First-principles data

Q: What does SOGGA give for Ta<sub>2</sub>Pt in I4/mcm?
A: The electronic DOS in a window of about ±0.2 eV centered on the Fermi energy is 0.682 states/eV per atom.

Task: estimate the LDA (VWN) result for Fe<sub>2</sub>ZnSi in P4/mmm (+3% [001] uniaxial strain).
Answer: electronic DOS in a window of about ±0.2 eV centered on the Fermi energy 0.967 states/eV per atom, mean carrier speed at the Fermi energy 2.722 10⁵ m/s, DOS spin polarization near E<sub>F</sub> -61.67 % and largest local magnetic moment (spin contribution) 0.697 μB

Task: estimate the r²SCAN+D3(BJ) result for PdTeI<sub>2</sub> in P2<sub>1</sub>/m (remark: doubtful: this method may have relaxed the cell to another structure than the given one).
Answer: electronic DOS in a window of about ±0.2 eV centered on the Fermi energy 0.071 states/eV per atom

Q: What does DFT (r2SCAN) give for BaSrAu3Al4As in Pmm2?
A: The electronic DOS in a window of about ±0.2 eV centered on the Fermi energy is 0.454 states/eV per atom.

Task: estimate the r²SCAN+rVV10 result for Nb<sub>2</sub>Se in P4/nmm (-2% isotropic strain within the (001) plane).
Answer: electronic DOS in a window of about ±0.2 eV centered on the Fermi energy 0.679 states/eV per atom

Q: What does optB88-vdW give for Ir2Ge3 in C2/c (on the lattice of Co2Ge3)?
A: The electronic DOS in a window of about ±0.2 eV centered on the Fermi energy is 0.270 states/eV per atom.

Q: What does DFT-PBEsol give for half-Heusler DyNiSb?
A: The electronic DOS in a window of about ±0.2 eV centered on the Fermi energy is 2.894 states/eV per atom, the mean carrier speed at the Fermi energy is 0.388 10⁵ m/s, the DOS spin polarization near E<sub>F</sub> is -96.21 % and the largest local magnetic moment (spin contribution) is 4.740 μB.

Task: estimate the DFT-PBEsol result for Ba<sub>2</sub>CuPd<sub>3</sub>Zn<sub>4</sub> in C222 (+2% [100] uniaxial strain).
Answer: electronic DOS in a window of about ±0.2 eV centered on the Fermi energy 0.442 states/eV per atom, strain energy E<sub>s</sub> 0.651 meV/atom and uniaxial stress σ (positive in tension) 0.547 GPa